Calculated properties

Calculations on Cd2RhNpO8 (Cmmm) with r2SCAN meta-GGA yield a net spin moment of 0.00 μ_B/atom. With r2SCAN meta-GGA, we obtain for Rh5GaAl2 (Pbam) a Rh-4d N(EF) per eV per Rh atom of 0.76, a Ga-4s N(EF) per eV per Ga atom of 0.037, a Ga-4p N(EF) per eV per Ga atom of 0.18 and an Al-3p N(EF) per eV per Al atom of 0.082. Calculations on KIrBeH6 (P312) with r2SCAN shifted to the HSE06 gap yield a refractive index at 589 nm (E ⊥ c) of 2.06 and a c-axis refractive index at 589 nm of 1.86. With r2SCAN+U+rVV10, we obtain for Tl2CoCl4 (P21/m) a maximum sphere-projected spin moment of 2.56 Bohr magnetons. With r2SCAN meta-GGA, we obtain for Ti4V2Ga3 (C2/m) an intraband plasma frequency of 1.93 eV, a square root of the mean-square Fermi velocity of 1.72 ×10⁵ m/s, a ρλ of 25.9 ×10⁻¹⁶ Ω m², an ωp,min of 1.32 eV, a maximum Drude plasma frequency of 2.68 eV and a ρλ along the most favorable axis of 15.4 ×10⁻¹⁶ Ω m². Calculations on YPd2Ga5 (Immm) with r2SCAN meta-GGA yield an intraband plasma frequency of 5.18 eV, a square root of the mean-square Fermi velocity of 7.94 ×10⁵ m/s, a ρλ of 15.3 ×10⁻¹⁶ Ω m², an ωp,min of 4.90 eV, a maximum Drude plasma frequency of 5.41 eV and a ρλ along the most favorable axis of 14.1 ×10⁻¹⁶ Ω m². With r2SCAN meta-GGA, we obtain for TiRhZnIn (F-43m) a mean Ti Bader volume of 10.7 Å3, a mean Rh Bader volume of 21.0 Å3, a mean Zn Bader volume of 14.4 Å3 and a mean In Bader volume of 17.0 Å3. Calculations on ZnGaON (Pmc21) with r2SCAN meta-GGA yield a per-atom electron population of the occupied O(2p) states of 5.1, an occupied O 2p band centre relative to the VBM of -4.50 eV, a per-atom electron population of the occupied N(2p) states of 4.6 and an occupied N 2p band centre relative to the VBM of -2.93 eV. Calculations on K8At3Br4 (C2/m) with r2SCAN+rVV10 yield a mean K Bader volume of 24.8 Å3, a mean At Bader volume of 66.8 Å3 and a mean Br Bader volume of 53.0 Å3. With r2SCAN meta-GGA, we obtain for La2RhIr3Sn4 (P-4m2) a bare intraband plasma frequency ħω_p of 3.65 eV, a smallest principal value of unscreened ħω_p of 2.08 eV, a lowest plasmon frequency of 14.34 eV, a solar absorptance of an opaque sample of 44 %, a luminous transmittance of a 10 nm thick film of 30 % and a spectral extent of optical hyperbolicity of 0.00 eV. With r2SCAN meta-GGA, we obtain for Ti7Bi (I4/mmm) (remark: metallic, and in good metals electrons carry most of the heat) a B/G of 2.69, a longitudinal wave velocity of 5.09 km/s, a transverse sound velocity of 2.54 km/s, a vm of 2.84 km/s, a characteristic Debye temperature Θ of 322 K and a lower limit of lattice thermal conductivity of 0.81 W m-1 K-1. Calculations on ZrIrGe2 (Immm) with r2SCAN meta-GGA yield a mean atoms-in-molecules (AIM) charge on Zr of 1.65 e, a mean atoms-in-molecules (AIM) charge on Ir of -1.47 e and a mean atoms-in-molecules (AIM) charge on Ge of -0.09 e. With r2SCAN+rVV10, we obtain for Ba2LuInSe5 (Cmc21) a principal component of the electric field gradient at the lutetium site of 5.01 ×10²¹ V/m², an EFG asymmetry (Lu) of 0.22, a Lu NQCC (absolute value) of 423 MHz, a frequency of the uppermost Lu NQR line of 90.1 MHz, a principal component of the electric field gradient at the indium site of 10.3 ×10²¹ V/m² and an EFG asymmetry (In) of 0.85. With r2SCAN+rVV10 shifted to the HSE06 gap, we obtain for CsNaSrCl4 (P21/m) a photon energy at which the direct absorption coefficient reaches 1 μm⁻¹ of 6.22 eV, a calculated E_onset − Eg of 0.10 eV, a photon energy at which the direct absorption coefficient reaches 10 μm⁻¹ of 7.26 eV, a direct-transition absorption coefficient α(589 nm) of 0.00 per μm and an ideal PCE at 0.5 μm absorber thickness (direct transitions only) of 0.0 %. With r2SCAN meta-GGA, we obtain for Ti6PdN (P-1) a modulus of elasticity in shear of 61.5 GPa, an E of 161 GPa, a Poisson's ratio (μ) of 0.31, a ρ of 5.60 g/cm³, a bulk modulus of 137 GPa and a universal anisotropy index A^U of 0.76. Calculations on Rb3ZnO3 (C2/m) with HSE06 hybrid DFT yield a calculated Eg (direct) of 0.96 eV. Calculations on CrCoNi (Imm2) with r2SCAN meta-GGA yield a mean Cr Bader volume of 10.2 Å3, a mean Co Bader volume of 11.8 Å3 and a mean Ni Bader volume of 11.9 Å3. With r2SCAN meta-GGA, we obtain for LaRuSn2 (Cmcm) a R(450 nm) of 47 %, a R(550 nm) of 51 %, a R(633 nm) of 50 % and a R(650 nm) of 50 %. Calculations on NH4SbF6 (C2/c) with r2SCAN+rVV10 yield a minimum N–H interatomic distance of 1.02 angstrom and a minimum Sb–F interatomic distance of 1.89 angstrom. With r2SCAN meta-GGA, we obtain for CsAs3O8 (C2/c) a modulus of elasticity in shear of 29.7 GPa, an E of 77.6 GPa, a Poisson's ratio (μ) of 0.31, a ρ of 4.56 g/cm³, a bulk modulus of 65.5 GPa and a universal anisotropy index A^U of 1.1. Calculations on Cs2NaLuBi2 (Ibam) with r2SCAN+rVV10 yield a formation energy of -0.74 eV atom⁻¹. With r2SCAN meta-GGA, we obtain for Hf3Ru2Ag (P4/mmm) a color coordinate L* of 76, a CIELAB red-green coordinate a* of 0.00, a b* of 8 and a colour coordinate C* (CIELAB) of 8. With r2SCAN+rVV10, we obtain for Rb3Pb2SnCl9 (P-3m1) a calculated SOC-corrected minimum direct gap of 0.78 eV. With r2SCAN meta-GGA, we obtain for K2SO3 (P-3m1) an energy above the convex hull of 86 meV atom⁻¹, a crystal binding energy relative to isolated atoms of 4.06 eV atom⁻¹ and a ρ of 2.47 g/cm³.